formula & expt. & functional & unit cell dimension c [Å] & mass density [g/cc] & mean NN distance [Å] & shortest interatomic distance [Å] \\
\hline
cinnabar mercury telluride & HgTe (F-43m): density 8.17 g/cm³ & DFT (PBE) & 10.40 & 8.240 & 2.752 & 2.752 \\